First-principles data

mBEEF predicts that Nb2V3Al in R-3m has a mean atomic volume of 15.0 Å³/atom.

r²SCAN+D3(BJ) predicts that the point defect Ga_Ta (site 3 of 3) in TaSe2 (tantalum diselenide) in P-6m2 (1 out of 12) has a ΔE_sub of 2.66 eV.

hybrid DFT (HSE06) predicts that the point defect V_Sn^{0} in Sr2PbO4-type cadmium stannate (calculated in a cell of 28 atoms) (remark: doubtful) has a calculated widest DOS gap near the Fermi level E_F of 0.710 eV.

DFT (r2SCAN) predicts that the point defect V_O^{0} (site 6 of 8) in Ag2Te3Mo3O16 in C2 (pure-element reservoirs, 24-atom supercell) has an E_f of 2.93 eV.

DFT-PBEsol gives a neutral Ba vacancy (next to 2 Cu and 10 Ge) in Ba2CuGe3 in Fmmm (24-atom cell, from the pure elements) an E_f of 3.43 eV.

DFT (r2SCAN) predicts that La3BiO6 in R-3 has a calculated widest DOS gap near the Fermi level E_F of 3.121 eV and a calculated energy separation between the highest filled and lowest empty states of 3.121 eV.

vdW-DF2 predicts that a neutral Au vacancy in ZrAuCu4 in F-43m (24-atom cell, from the pure elements) has an E_f of 1.80 eV.

DFT-PBEsol predicts that the point defect V_Al^{0} in PtPdAl in Pnma (calculated in a cell of 24 atoms) has an electronic DOS in a window of about ±0.4 eV centered on the Fermi energy of 0.387 states/eV per atom.

DFT-PBEsol predicts that Sr4Cu4BiSb3 in Imm2 has an electronic DOS in a window of about ±0.4 eV centered on the Fermi energy of 0.260 states/eV per atom, a Hill shear modulus of 34.82 GPa, an aggregate Young's modulus Y (VRH) of 85.52 GPa, a Γ-point frequency of the computational cell's topmost phonon branch of 199.6 cm⁻¹, a mixing enthalpy with respect to P63/mmc SrCuBi and P63/mmc SrCuSb of 1.715 meV per atom and a Hill-averaged Poisson ratio of 0.228.

DFT (r2SCAN) gives W8Ru6CoNi in Cmmm a density ρ of 15.86 g/cm3, a mean nearest-neighbour distance of 2.705 angstrom, a unit cell dimension a of 5.501 angstrom, a b lattice parameter of 15.21 angstrom, a lattice constant c of 5.492 angstrom and an average distance from Co to its 12 nearest neighbors of 2.711 angstrom.

DFT (r2SCAN) predicts that the point defect B_N in Nb2CN in Cmc21 (1 out of 8) has a unit cell dimension a of 5.726 angstrom, a b lattice parameter of 6.042 angstrom, a lattice constant c of 5.234 angstrom, an avg. dopant–NN distance (6 neighbors) of 2.287 angstrom and a relative change in mean atomic volume of 1.227 %.

Measurements on ZrSe3 (P21/m) find an optical gap of 1.2 eV (ZrSe3 type, optical absorption). DD-RSH-CAM predicts that ZrSe3 (zirconium triselenide) in P21/m has a calculated widest DOS gap near the Fermi level E_F of 1.254 eV and a calculated energy separation between the highest filled and lowest empty states of 1.254 eV.

DFT (r2SCAN) gives the (010) facet of Au2CuSn3 in Cmcm (thickness t = 11.2 Å) a mean nearest-neighbour distance of 2.741 angstrom, a film thickness (nucleus to nucleus) of 9.570 angstrom and a minimum nearest-neighbour distance of 2.716 angstrom.

In the lab, bulk ZnSe (cubic, F-43m) shows a band gap of 2.6 eV. HSEsol gives the (11-20) facet of ZnSe (zinc selenide) in R3m (thickness t = 4.0 Å) a calculated bandgap of 3.61 eV.

SOGGA predicts that Ta2Mo4C5 in P1 (remark: doubtful: it includes the strain energy of another functional's geometry) has a formation energy of -0.26 eV atom⁻¹.

optB88-vdW predicts that Sb substituting for Pd (11-fold site) in Pd2Ge in P31m (1 in 18) has an electronic DOS in a window of about ±0.4 eV centered on the Fermi energy of 0.263 states/eV per atom.

DFT-PBEsol predicts that ordered MoIn0.5Ga0.5O4 in C2 (remark: doubtful) has a formation energy of -1.80 eV atom⁻¹.

DFT (r2SCAN) predicts that Hf3Ta3Ir10 in P2/m has an average distance from Hf to its 12 nearest neighbors of 2.856 angstrom and an average distance from Ta to its 12 nearest neighbors of 2.838 angstrom.

DFT-PBEsol gives ScRhCuAl in F-43m an electronic DOS in a window of about ±0.4 eV centered on the Fermi energy of 0.546 states/eV per atom.

hybrid DFT (HSE06) predicts that Zr2Ru3NiGe3 in Amm2 has an electronic DOS in a window of about ±0.4 eV centered on the Fermi energy of 0.444 states/eV per atom.

hybrid DFT (HSE06) predicts that the (110) surface of Ag4SbSe4 in C2/m (14.7 Å film) (remark: doubtful: it includes the strain energy of another functional's geometry) has a surface energy per unit area of 0.15 J/m².

DFT-PBEsol predicts that La2YScO6 in P-6m2 has a mean high-frequency relative permittivity of 3.844 and a static refractive index n(0) averaged over directions of 1.961.

DFT (r2SCAN) predicts that the point defect Sb_Mo in α-molybdenum diboride (1 out of 18) has a unit cell dimension a of 3.028 angstrom, a lattice constant c of 3.374 angstrom, an avg. dopant–NN distance (12 neighbors) of 2.471 angstrom and a relative change in mean atomic volume of 2.236 %.

DFT (r2SCAN) predicts that Te substituting for Sb in Ge2SbS3 in P-1 (1 in 6) has an electronic DOS in a window of about ±0.4 eV centered on the Fermi energy of 0.173 states/eV per atom.

DFT (r2SCAN) gives CrMn5 in Amm2 an electronic DOS in a window of about ±0.4 eV centered on the Fermi energy of 1.490 states/eV per atom.

DFT (r2SCAN) predicts that the (100) facet of CsBi2F7 in Cmmm (thickness t = 14.5 Å) has a surface energy per unit area of 0.29 J/m².

DFT-PBEsol predicts that the point defect Au_Ni in PtPd4Ni4 in I4/mmm (1 out of 12) has an electronic DOS in a window of about ±0.4 eV centered on the Fermi energy of 1.469 states/eV per atom, a degree of spin polarisation around E_F of -49.79 %, a total spin moment m_s of the cell of 13.12 μ_B and a largest on-site spin moment of 0.828 μ_B.

hybrid DFT (HSE06) gives Ga substituting for Zn (site 2 of 2) in TaPt4Zn3 in P4/mmm (16.7% Ga) an electronic DOS in a window of about ±0.4 eV centered on the Fermi energy of 0.272 states/eV per atom.

DFT-PBEsol predicts that the (010) facet of ordered Mg0.2Cd0.4Hg0.4Te in Imm2 (thickness t = 9.2 Å) has a surface energy per unit area of 0.24 J/m².

hybrid DFT (HSE06) predicts that a neutral Te vacancy (site 3 of 3) in Sn4SeTe3 in P2/c (32-atom cell) has a calculated energy separation between the highest filled and lowest empty states of 0.000 eV.

DFT-PBEsol predicts that a neutral P vacancy (next to 3 Al and 1 Ga) in GaAl2P3 in P3m1 (24-atom cell, from the pure elements) has an E_f of 3.80 eV.

r²SCAN+D3(BJ) gives a two-dimensional crystal of Hf2ZrSnS8 in Pm (1 ML) an E_vac − E_VBM of 6.83 eV.